Calculated properties

a single Hf adatom on Ru(0001) by r2SCAN+rVV10 (remark: the program warned about an electronic state) -> distance to the nearest Ru atom (at the easiest hop's saddle) 2.40 Å, height above the clean surface's outermost atom (at the easiest hop's saddle) 1.92 Å, Bader charge (at the easiest hop's saddle) 1.16 e, magnitude of its Hirshfeld spin moment (at the easiest hop's saddle) 0.00 μB
Si vacancy near the SiO$_{2}$-covered polar faces of 4H-SiC, SiO$_{2}$ on Si-face 4H-SiC(0001), interface 1, 5.8 Å deep in the 4H-SiC, site with 4 C neighbours by TASK (remark: one site in one model; the same calculation in HSE06 missed its lab check) -> effective correlation energy U (charge -2) 0.50 eV
the reaction C2* → 2 C* on Al/Sc-terminated Al3Sc(111) precovered with 13.8 Al per nm², 1.16 nm² cell by r2SCAN+rVV10//rev-vdW-DF2 (remark: the same calculation in rev-vdW-DF2 missed its lab check on clean surfaces' barriers) -> activation barrier from the adsorbed reactant 0.31 eV, reverse activation barrier from the separately adsorbed products 1.53 eV, energy of the transition state less that on the clean surface, both relative to the gas -0.59 eV
clean NiSi(010) (Pnma setting, b the shortest axis), surface Si atom (bonded to 4 Ni and Si, and to Al of the adsorbate; 0.2 Å above the adsorbate-free surface's top heavy atom) beside reacted AlMe2(OiPr) (split into C4H10AlO (on Ni and Si) and CH3 (on Si)), adsorbed at an areal density of 0.44/nm² by r2SCAN ΔSCF on r2SCAN+rVV10 geometries (remark: its lab check passed, but had no case like this; the thin slab distorts; the surface is metastable, as it has a lower form; other products may be lower) -> core-level Si 2p3/2 binding energy (from the Fermi level, calibrated to one measured line) 98.70 eV, core-level Si 2p3/2 binding-energy shift (relative to the substrate's own line) -0.87 eV, initial-state part of the Si 2p3/2 shift (relative to the substrate's own line) -0.73 eV, final-state (screening) part of the Si 2p3/2 shift (relative to the substrate's own line) -0.14 eV
a-Si$_{3}$N$_{4}$ with chemisorbed MoOF$_{3}$ (NH$_{2}$: 4.3 nm⁻², NH: 4.3 nm⁻², formed via N-H* + MoOF$_{4}$ → N-MoOF$_{3}$* + HF), reaction MoOF3* + H2 → MoHOF2* + HF, surface cell area 1.16 nm², p = 10 Pa by transition-state theory on r2SCAN+rVV10 (remark: not checked against measurements; an unconfirmed saddle; its edge-sharing tetrahedra may be unusually reactive; one patch of a glass that a learned potential made; the slab has a lower form; with estimated vibrations) -> log10 of the net rate per site in s⁻¹, ignoring competing reactions (150 °C) -14.6, log10 of the net rate per site in s⁻¹, ignoring competing reactions (250 °C) -11.1, log10 of the net rate per site in s⁻¹, ignoring competing reactions (350 °C) -8.6, log10 of the net rate per site in s⁻¹, ignoring competing reactions (450 °C) -6.9
gaseous ZnI2, name: zinc diiodide by PBE0-D3(BJ)//ωB97X-D3(BJ) (remark: not checked against measurements; probably a little low, as the bonds to iodine come out too short) -> vertical electron affinity 0.49 eV, anion vertical detachment energy 2.33 eV
amorphous AlN, reaction Al-N + HBr → Al-Br + H-N of one molecule with one Al-N bond, at one 1.84 Å bond picked for a low transition state and for a low product, with the attacked Al bonded to 4 N, and the leaving N to 3 Al at angles of 104° and 120° to the bond by PBE0-D3(BJ) on r2SCAN+rVV10 geometries (remark: the same calculation in r2SCAN+rVV10 missed its lab check on reaction energies; a learned potential made the glass; other bonds change too; the search is unsure in glasses with a metal; the molecule falls apart with no barrier; the attacked bond doesn't fully break) -> reaction energy (from the free gas and the empty glass, negative if favourable) -1.39 eV
bare platinum(111), tricarbonyl(1,3-cyclohexadiene)ruthenium adsorbed, 1.07 nm² surface unit cell by transition-state theory on optB88-vdW//r2SCAN+rVV10 (remark: not checked against measurements; its electronic state is in doubt; the adsorbed molecule has a nearly broken bond) -> Arrhenius activation energy of molecular desorption (250 °C) 2.44 eV, log10 of the rate constant of molecular desorption in s⁻¹ (150 °C) -9.0, log10 of the rate constant of molecular desorption in s⁻¹ (250 °C) -3.4, log10 of the rate constant of molecular desorption in s⁻¹ (350 °C) 0.3, log10 of the rate constant of molecular desorption in s⁻¹ (450 °C) 3.0
Ru_i in amorphous Si$_{3}$N$_{4}$, +3 charge state, Fermi level at the middle of the gap, averaged over supercells using the most stable site in each by r2SCAN meta-GGA (remark: not checked against measurements; a learned potential made the glass; the guest binds to a flaw of the glass in some cells) -> solution energy (against bulk Ru) 5.95 eV, solution energy (against a free Ru atom) -0.33 eV
the gas-phase ligand exchange SiCl4 + Al(CH3)3 → SiCl3CH3 + Al(CH3)2Cl by ωB97X-D3(BJ) -> Si-Cl distance (reacting bond in the first reactant) 2.02 Å, Si-Cl Mayer bond order (reacting bond in the first reactant) 1.25, Hirshfeld charge on the Si in the first reactant 0.34 e, Al-C distance (reacting bond in the second reactant) 1.96 Å, Al-C Mayer bond order (reacting bond in the second reactant) 1.05, Hirshfeld charge on the Al in the second reactant 0.59 e
third intermediate in the aqueous cleavage of the Si-O bond of Si(OH)3-OH by water, 3 further explicit waters, in pure water, associative path; at this point: adduct by B3LYP-D4/C-PCM -> Si-O distance (bond to the leaving group) 1.924 Å
H-terminated Si(001)-(2×1) with one subsurface C atom directly below the reaction site, reaction PH3(g) + H* → PH2* + H2(g) (exchange with a surface group; the two bonds swap partners) at a surface Si atom, surface cell area 2.36 nm² by transition-state theory on r2SCAN+rVV10 (remark: not checked against measurements) -> log10 of the rate of crossing the barrier in s⁻¹ (from the gas at 1 Torr, per free site, 400 °C) -10.8, log10 of the rate of crossing the barrier in s⁻¹ (from the gas at 1 Torr, per free site, 600 °C) -7.6, log10 of the rate of crossing the barrier in s⁻¹ (from the gas at 1 Torr, per free site, 800 °C) -5.6, log10 of the rate of crossing the barrier in s⁻¹ (from the gas at 1 Torr, per free site, 1000 °C) -4.1